First-principles data

With WC, we obtain for D022 niobium trialuminide an E_f of -0.4 eV per atom.